rhombohedral La3NiPt2Rh6 (R-3m, No. 166) by DFT-r2SCAN => real part of the relative permittivity at 633 nm -7.3, ε″(633 nm) 26
Nb3Ru (Cmcm) by DFT-r2SCAN => real part of the relative permittivity at 633 nm -11, ε″(633 nm) 38
Sc3Ni2Ga (P4/mmm) by DFT-r2SCAN => real part of the relative permittivity at 633 nm 2.1, ε″(633 nm) 13
Sc4AuC2Bi (P-6m2) by DFT-r2SCAN => real part of the relative permittivity at 633 nm 10, ε″(633 nm) 14
Sr4Ir2In3 (C2/m) by DFT-r2SCAN => real part of the relative permittivity at 633 nm -4.0, ε″(633 nm) 13
tetragonal Pt5ScTi4 (P4/mmm, No. 123) by DFT-r2SCAN => real part of the relative permittivity at 633 nm -6.3, ε″(633 nm) 21
orthorhombic GeS (germanium monosulfide) (Pmma, No. 51) by r²SCAN+rVV10 => real part of the relative permittivity at 633 nm 5.1, ε″(633 nm) 1.5
cubic MnV3 (Pm-3n, No. 223) by DFT-r2SCAN => real part of the relative permittivity at 633 nm -10, ε″(633 nm) 31
Rh3AuB (R-3m) by DFT-r2SCAN => real part of the relative permittivity at 633 nm -11, ε″(633 nm) 18
tetragonal Ni2P2Th (P4/nmm, No. 129) by DFT-r2SCAN => real part of the relative permittivity at 633 nm 6.3, ε″(633 nm) 21
LaY5Se6 (C2/m) by DFT-r2SCAN => real part of the relative permittivity at 633 nm -4.5, ε″(633 nm) 2.7
trigonal As2Pd4Sn2Sr3 (P-3m1, No. 164) by DFT-r2SCAN => real part of the relative permittivity at 633 nm -5.1, ε″(633 nm) 9.2
tetragonal MgNi9V2 (P4/mmm, No. 123) by DFT-r2SCAN => real part of the relative permittivity at 633 nm -10, ε″(633 nm) 45
orthorhombic Ag2SrZn (Pnma, No. 62) by DFT-r2SCAN => real part of the relative permittivity at 633 nm -12, ε″(633 nm) 15
rhombohedral Ca2InPd3 (R-3m, No. 166) by DFT-r2SCAN => real part of the relative permittivity at 633 nm -11, ε″(633 nm) 11
orthorhombic AlZnZr2 (Cmmm, No. 65) by DFT-r2SCAN => real part of the relative permittivity at 633 nm 0.52, ε″(633 nm) 17
tetragonal Ac2BaMn2O7 (I4/mmm, No. 139) by r²SCAN+U => real part of the relative permittivity at 633 nm 1.3, ε″(633 nm) 2.0
CaAlSi (I41md) by DFT-r2SCAN => real part of the relative permittivity at 633 nm 3.4, ε″(633 nm) 13
orthorhombic MoSi3V12 (Pmmm, No. 47) by DFT-r2SCAN => real part of the relative permittivity at 633 nm -5.0, ε″(633 nm) 29
tetragonal Ca2Pd5Sb2 (P4/mmm, No. 123) by DFT-r2SCAN => real part of the relative permittivity at 633 nm -1.5, ε″(633 nm) 15
tetragonal AgMgPd2 (P4/mmm, No. 123) by DFT-r2SCAN => real part of the relative permittivity at 633 nm -4.7, ε″(633 nm) 19
tetragonal FeRh3Ti8 (P4/mmm, No. 123) by DFT-r2SCAN => real part of the relative permittivity at 633 nm 4.2, ε″(633 nm) 34
SrBiAs (Cmcm) by r²SCAN+rVV10 => real part of the relative permittivity at 633 nm -6.1, ε″(633 nm) 4.5
orthorhombic CuHfS3Sn (Pmma, No. 51) by r²SCAN+rVV10 => real part of the relative permittivity at 633 nm 8.4, ε″(633 nm) 5.7
hexagonal Ge7Sr5 (P-62m, No. 189) by DFT-r2SCAN => real part of the relative permittivity at 633 nm 10, ε″(633 nm) 9.7
monoclinic Ni3PtSi4 (P21/m, No. 11) by DFT-r2SCAN => real part of the relative permittivity at 633 nm 6.4, ε″(633 nm) 18
orthorhombic Ga13Mg3 (Amm2, No. 38) by DFT-r2SCAN => real part of the relative permittivity at 633 nm -52, ε″(633 nm) 23
orthorhombic Ag3La3Y2 (Immm, No. 71) by DFT-r2SCAN => real part of the relative permittivity at 633 nm -4.3, ε″(633 nm) 15
orthorhombic Al2Au4Y3 (Amm2, No. 38) by DFT-r2SCAN => real part of the relative permittivity at 633 nm -2.4, ε″(633 nm) 18
TaIr3Ga2 (P4/mmm) by DFT-r2SCAN => real part of the relative permittivity at 633 nm 8.0, ε″(633 nm) 22
tetragonal Ca2GePt4Sb3 (P-4m2, No. 115) by DFT-r2SCAN => real part of the relative permittivity at 633 nm -4.8, ε″(633 nm) 12
orthorhombic Au3Ca4Pt (Pmm2, No. 25) by DFT-r2SCAN => real part of the relative permittivity at 633 nm 0.56, ε″(633 nm) 10